Calculated properties

AlCuPt in Imm2, #44 was studied in PET-OMat-S (machine-learned potential), where its formation energy equals -0.6 eV/atom.